DFT results

Within transition-state theory on optB88-vdW//r2SCAN+rVV10, triethylaluminium adsorbed on a full inhibitor layer of (dimethylamino)trimethylsilane (bound by SiMe3(NMe2) → SiC5H14N* + ½ H2; 2.0 per nm²), less one molecule per cell, on clean W(110) (lateral cell area 1.48 nm², under 10 Pa of gas) (remark: not checked against measurements; with estimated vibrations) is found to have a log10(equilibrium coverage) of the molecularly adsorbed species at 250 °C, as a fraction of sites and with reactions neglected of 0.0.
Within transition-state theory on optB88-vdW//r2SCAN+rVV10, tetrakis(tert-butoxo)hafnium adsorbed on a full inhibitor layer of (dimethylamino)trimethylsilane (bound by SiMe3(NMe2) + H* → SiC3H9* + C2H7N; 2.8 per nm²) on amorphous SiO2 with 4.1 OH per 100 Å² of surface (lateral cell area 1.45 nm², under 10 Pa of gas) (remark: not checked against measurements; one patch of a glass that a learned potential made; the slab has a lower form; with estimated vibrations) is found to have a log10(equilibrium coverage) of the molecularly adsorbed species at 250 °C, as a fraction of sites and with reactions neglected of -6.3.